{"compound": "beta-Ga₂O₃ (C2/m) containing 3.2×10²¹ rhenium atoms per cubic centimeter in place of 8.33% of its gallium atoms", "system": "dopants: neutral and periodic, site neighbors: 6 O, lattice: undoped r2SCAN, SOC: off", "method": "HSE06 on r2SCAN geometries", "remark": "not checked against measurements", "computed undoped host band gap [eV]": 4.151}
{"compound": "rutile GeO2 (P42/mnm) with F on 2.08% of the O sites (1.5×10²¹ cm⁻³)", "system": "periodic array of neutral dopants, at the undoped r2SCAN lattice, no spin-orbit coupling", "method": "r2SCAN", "remark": "not checked against measurements", "computed undoped host band gap [eV]": 2.453}
{"compound": "bulk InSb (F-43m) in which 6.25% of the antimony sites are occupied by nitrogen (impurity density 9.0×10²⁰ cm⁻³)", "system": "neutral dopants in a periodic supercell, lattice constants fixed at the undoped r2SCAN+rVV10 values, without SOC", "method": "HSE06 on r2SCAN geometries", "remark": "not checked against measurements", "computed undoped host band gap [eV]": 0.320}
{"compound": "heavily copper-doped ZnSe (F-43m, 1.4×10²¹ dopant atoms/cm³ on 6.25% of the zinc sites)", "system": "without spin-orbit coupling, periodic arrangement of neutral dopant atoms, undoped bulk r2SCAN cell dimensions", "method": "TASK on r2SCAN geometries", "remark": "not checked against measurements", "computed undoped host band gap [eV]": 2.808}
{"compound": "ZnSe (F-43m) with I on 3.12% of the Se sites (6.9×10²⁰ cm⁻³)", "system": "periodic array of neutral dopants, at the undoped r2SCAN lattice, no spin-orbit coupling", "method": "r2SCAN", "remark": "not checked against measurements", "computed undoped host band gap [eV]": 1.851}
{"compound": "diamond-structure Ge (Fd-3m) in which S replaces 1.56% of the atoms (N_S = 6.8×10²⁰ cm⁻³)", "system": "neutral dopants in a periodic supercell, undoped r2SCAN lattice parameters, without SOC, CBM taken at L", "method": "HSE06 on r2SCAN geometries", "remark": "not checked against measurements; the band edge that is followed isn't the host's outermost in this method", "computed undoped host band gap [eV]": 0.734}
{"compound": "Br-substituted 2H-MoTe₂ (P63/mmc, 2.08% of Te replaced, N_Br = 5.4×10²⁰ cm⁻³)", "system": "bulk layered material, dopants in the neutral charge state, periodically repeated, pristine-host r2SCAN+rVV10 cell, Cs (m) point symmetry at the dopant site, without SOC", "method": "LAK on r2SCAN+rVV10 geometries", "remark": "not checked against measurements", "computed undoped host band gap [eV]": 0.942}
{"compound": "GaN (P63mc) at a doping level of 1.2×10²¹ cm⁻³ (2.78% substitution of N by F)", "system": "neutral dopants in periodic images, cell of undoped host at r2SCAN, Cs, no SOC", "method": "LAK on r2SCAN geometries", "remark": "not checked against measurements", "computed undoped host band gap [eV]": 2.704}
{"compound": "ZnO (P63mc) at a doping level of 2.6×10²¹ cm⁻³ (6.25% substitution of Zn by Ge)", "system": "neutral dopants in periodic images, cell of undoped host at r2SCAN, Cs, no SOC", "method": "HSE06 on r2SCAN geometries", "remark": "not checked against measurements", "computed undoped host band gap [eV]": 2.514, "computed gap between occupied and unoccupied bands of the doped supercell at the sampled k-points [eV]": 2.005}